{"compound": "K2NiF4-type Sr2HfO4", "method": "HSE03", "calculated band gap [eV]": 4.97}